Calculated properties

When AlB7N6Sb2 [#6] is calculated with PBE+D3(BJ), the mean distance from the Sb site to its first shell of neighbours is 2.788 Å.